Calculated properties

monoclinic Ge₂Sn₃C₃ (Pm), +1.5% uniaxial strain along [100] / PET-OMAD-S (machine-learned potential) / energy relative to the unstrained cell: 1.266 meV/atom / uniaxial stress, positive in tension: 1.528 GPa
Ti3Pd5 (P4/mmm), -1.2% uniaxial strain along [100] / EAM (force field) / energy relative to the unstrained cell: 0.058 meV/atom / uniaxial stress, positive in tension: -0.104 GPa
cubic SrTiO3 (Pm-3m), +3% shear strain between [001] and [110] / PET-OMAD-S+D3(BJ) (machine-learned potential) / energy relative to the unstrained cell: 3.759 meV/atom / shear stress: 3.474 GPa
orthorhombic CrFeIr₂ (Pmmm), +3% biaxial strain in the (001) plane, other dimensions held / MACE-MPA-0 (machine-learned potential) / energy relative to the unstrained cell: 41.12 meV/atom / mean in-plane stress, positive in tension: 14.79 GPa
Mn3Sn2 (Pnma), -2.25% biaxial strain in the (001) plane / HSE12 (remark: doubtful) / energy relative to the unstrained cell: 9.039 meV/atom / mean in-plane stress, positive in tension: -3.097 GPa
Sn2Ge5Se3Te4 (Cm), +2% biaxial strain in the (100) plane / SevenNet-l3i5 (machine-learned potential) / energy relative to the unstrained cell: 3.245 meV/atom / mean in-plane stress, positive in tension: 0.872 GPa
MoCoNi2Si5 (Imm2), +2% biaxial strain in the (100) plane / GFN1-xTB (tight binding) / energy relative to the unstrained cell: 5.139 meV/atom / mean in-plane stress, positive in tension: 2.449 GPa
Pd7Ge (Fm-3m), +2.4% biaxial strain in the (001) plane, other dimensions held / PET-OMat-S (machine-learned potential) / energy relative to the unstrained cell: 15.99 meV/atom / mean in-plane stress, positive in tension: 6.467 GPa
SrCaPd2CuGe3 (P1), +1% uniaxial strain along [001] / MACE-MPA-0 (machine-learned potential) / energy relative to the unstrained cell: 0.476 meV/atom / uniaxial stress, positive in tension: 0.733 GPa
AgCu5P (P4/mmm), +2.4% biaxial strain in the (100) plane / MACE-MPA-0 (machine-learned potential) / energy relative to the unstrained cell: 5.012 meV/atom / mean in-plane stress, positive in tension: 2.191 GPa
orthorhombic Ti₈SnGeN₄O₂ (Imm2), -3.6% biaxial strain in the (001) plane, other dimensions held / r²SCAN (remark: doubtful) / energy relative to the unstrained cell: 49.57 meV/atom
orthorhombic LaNi₂AsN (Cmcm), +4.5% shear strain between [001] and [010] / PET-OMat-S (machine-learned potential) / energy relative to the unstrained cell: 6.023 meV/atom / shear stress: 2.947 GPa
orthorhombic InAl₃PAs₃ (Pmm2), -1.6% uniaxial strain along [001] / r²SCAN / energy relative to the unstrained cell: 1.370 meV/atom / uniaxial stress, positive in tension: -1.139 GPa
tetragonal Sb₂InSn (P4/mmm), -2% biaxial strain in the (001) plane / PBEsol+D3(BJ)-ATM+SOC (remark: doubtful) / energy relative to the unstrained cell: 13.12 meV/atom
trigonal Sr₃Mg₂Ag₂Bi₄ (P3̄m1), +2.4% biaxial strain in the (0001) plane / PET-OMat-S (machine-learned potential) / energy relative to the unstrained cell: 8.914 meV/atom / mean in-plane stress, positive in tension: 1.793 GPa
orthorhombic BiN₂F₅ (Immm), -1.5% biaxial strain in the (100) plane / PET-OMat-S+D3(BJ) (machine-learned potential) / energy relative to the unstrained cell: 0.413 meV/atom / mean in-plane stress, positive in tension: -0.232 GPa
rhombohedral ScBiS₃ (R3c), -2% biaxial strain in the (0001) plane / r²SCAN / energy relative to the unstrained cell: 6.782 meV/atom / mean in-plane stress, positive in tension: -2.224 GPa
trigonal MgCdS₂ (P3m1), +1% biaxial strain in the (10-10) plane / PET-OMAD-S (machine-learned potential) / energy relative to the unstrained cell: 1.099 meV/atom / mean in-plane stress, positive in tension: 0.743 GPa
monoclinic Sr₄NbSb₃O₁₄ (Cm), +2% biaxial strain in the (001) plane, other dimensions held / SevenNet-l3i5 (machine-learned potential) / energy relative to the unstrained cell: 9.951 meV/atom / mean in-plane stress, positive in tension: 5.209 GPa
rhombohedral GeSi₄C₂ (R3m), +1.5% biaxial strain in the (0001) plane / HSE06 (remark: doubtful) / energy relative to the unstrained cell: 3.971 meV/atom
6H-Ba₄Ta₂O₉ (P6₃/m), +2.4% uniaxial strain along [1-100], other dimensions held / r²SCAN / energy relative to the unstrained cell: 3.902 meV/atom / uniaxial stress, positive in tension: 3.241 GPa
elpasolite Cs₂KGaF₆, +3% uniaxial strain along [001], other dimensions held / PET-OMat-S+D3(BJ) (machine-learned potential) / energy relative to the unstrained cell: 3.186 meV/atom / uniaxial stress, positive in tension: 1.695 GPa
Ca2ZnSb2 (C2/m), +2% biaxial strain in the (010) plane / r²SCAN / energy relative to the unstrained cell: 5.618 meV/atom / mean in-plane stress, positive in tension: 1.631 GPa
hexagonal ScV₂ (P6/mmm), +1% biaxial strain in the (0001) plane / CHGNet 0.3.0 (machine-learned potential) / energy relative to the unstrained cell: 2.991 meV/atom / mean in-plane stress, positive in tension: 2.353 GPa